LDA run on barium osmium bismuth oxide Ba₂OsBiO₆ in R-3 finished: average volume per atom = 14.9 Å3/atom
PBEsol run on ZnN₂O₆ in Pa-3 finished: average volume per atom = 11.7 Å3/atom
PBEsol run on HfTiAsSb in P6₃mc finished: average volume per atom = 20.3 Å3/atom
HSE06+D3(BJ) run on C₂H₈ClNOSn in P-1 finished: average volume per atom = 11.6 Å3/atom